Computed values

Crystal	Symmetry	Functional	Remark	Result
trigonal SrHfP$_{2}$O$_{8}$	P$\bar{3}$, trigonal	BLYP	-	electron effective mass 0.76 m_0
CsNbOBrCl3	P1	DD-r2SCANH	-	theoretical bandgap 4.85 eV
Ta3NbNi2	Fmm2	MACE-MPA-0 (machine-learned potential)	-	K$_{0}$ 225 GPa
Ga4AlP3NSb	Cm	PET-MAD-S 1.6 (machine-learned potential)	-	polycrystalline shear modulus in the Voigt-Reuss-Hill approximation 48.57 GPa; modulus of elasticity (Hill average) 121.3 GPa; highest zone-center phonon frequency of the computed cell 651.3 cm⁻¹; Poisson's ratio (Voigt–Reuss–Hill average) 0.249; v$_{L}$ (polycrystal) 5.652 km/s; polycrystalline transverse sound velocity 3.267 km/s
cubic intermetallic MgHfAuZn	F$\bar{4}$3m, cubic	r²SCAN	-	mean atomic volume 17.7 Å³/atom
Zr2Pb2CGe3	Pmm2	PBEsol	-	mean atomic volume 25.5 Å³/atom
cubic intermetallic Sc$_{2}$IrAg	Fm$\bar{3}$m, cubic	LDA	-	theoretical bandgap 0.00 eV
tetragonal intermetallic RuAu	P4/nmm, tetragonal	PET-OMat-S (machine-learned potential)	-	polycrystalline shear modulus in the Voigt-Reuss-Hill approximation 58.58 GPa; modulus of elasticity (Hill average) 158.4 GPa; C$_{11}$ 321.5 GPa; C$_{12}$ 114.7 GPa; C$_{13}$ 135.9 GPa; C$_{33}$ 215.9 GPa
MgYAgCu	F-43m	TM	-	E$_{f}$ -0.16 eV/atom
hexagonal titanium sulfide (Ti$_{2}$S)	P6$_{3}$/mmc, hexagonal	r²SCAN	-	electronic DOS in a window of about ±0.2 eV centered on the Fermi energy 0.701 states/eV per atom
trigonal Cd$_{2}$STe	P3m1, trigonal	r²SCAN	without LO-TO splitting	maximum zone-center phonon frequency (no LO-TO splitting) 284 cm⁻¹
monoclinic tin zinc selenide (SnZnSe$_{2}$)	Cm, monoclinic	PET-OMAD-S (machine-learned potential)	-	lowest optical phonon frequency at Γ (imaginary shown as negative) 42.52 cm⁻¹